DFT results

- C10H10Ru (space group Pnma, No. 62), +1.5% shear deformation between [100] and [001]: r2SCAN+D3(BJ) calculated energy band gap 3.78 eV